Formula; Case; Method; Remark; ΔE_seg of the lowest-energy segregation site vs. the most stable bulk Cu site (negative = favourable) [eV]
S at the Σ17 (410)[001] symmetric tilt grain boundary in fcc Cu; 1.26 solutes per nm² of boundary; RPBE; the same calculation in r2SCAN missed its lab check; -0.86